Calculated properties

When the (110) surface of TaMoN (P4/nmm) (10.8 Å film) is calculated with r²SCAN, the calculated electronic band gap is 0.00 eV.
We ran rev-vdW-DF2 on a 2D slab of AlGeTe$_{3}$ (Cmc2$_{1}$, orthorhombic) (2-layer stack) and found that its density of states within about 0.2 eV of the Fermi energy is 0.430 states/eV per atom.
When a (110) slab of HfZrBi (I4mm, tetragonal) (7.9 Å thick film) is calculated with TM, the work function φ is 3.77 eV.
We ran LDA on Cu substituting for Fe in TiNbFe4 (F-43m) (1 in 16) and found that its density of states within about 0.4 eV of the Fermi energy is 1.387 states/eV per atom and its spin polarization near E$_{F}$ is -6.89 %.
When ordered In$_{0.75}$Al$_{0.125}$Ga$_{0.125}$Sb (Amm2, orthorhombic) is calculated with r²SCAN, the V/N is 33.6 Å³ per atom.
When ordered Ta$_{0.5}$Nb$_{0.5}$Te$_{4}$ (P422, tetragonal) is calculated with r²SCAN, the V/N is 30.3 Å³ per atom.
When Ru2Pt2NiAl5 (P4/mmm) is calculated with MACE-MPA-0 (machine-learned potential) (remark: without LO-TO splitting), the maximum zone-center phonon frequency (no LO-TO splitting) is 353 cm⁻¹.
When a neutral Zn-site vacancy (site 2 of 3) in ordered Mg$_{0.25}$Zn$_{0.75}$S$_{0.5}$Te$_{0.5}$ (Pm, monoclinic) (supercell of 32 atoms) is calculated with HSE06, the calculated maximum bandgap in the neighbourhood of the Fermi energy is 1.910 eV and the calculated gap between the highest occupied and lowest unoccupied levels is 0.000 eV.
We ran r²SCAN on Mo substituting for Cr in CaCr2B6 (Immm) (1 in 6) and found that its density of states within about 0.4 eV of the Fermi energy is 0.393 states/eV per atom.
We ran HSE06 on Hf$_{2}$Co$_{3}$Al (P6$_{3}$/mmc, hexagonal) and found that its density of states within about 0.4 eV of the Fermi energy is 0.532 states/eV per atom.
When MgPt2Al (I4/mmm) is calculated with PET-OMat-S (machine-learned potential), the E$_{form}$ is -0.93 eV per atom.
We ran PBEsol on a neutral Te-on-Sb antisite defect (next to 2 Se and 4 Te) in a sheet of Sb$_{2}$SeTe$_{2}$ (supercell of 20 atoms) and found that its work function φ is 4.44 eV.